First-principles data

| crystal | symmetry | case | functional | a [angstrom] | length of lattice vector b [angstrom] | lattice parameter c [angstrom] | density [g/cm3] | average nearest-neighbour interatomic distance [angstrom] | distance from indium to the closest atom in its first coordination shell [angstrom] |
|---|---|---|---|---|---|---|---|---|---|
| orthorhombic In2Al2AsPSb2 | Pmm2 | uniaxially strained by -3% along [100] | DFT-PBE | 4.172 | 4.380 | 12.46 | 4.616 | 2.570 | 2.623 |